{"compound": "CaCu5-type LaNi5", "space_group": "P6/mmm", "method": "LAK", "net spin moment [Bohr magnetons per atom]": 0.35}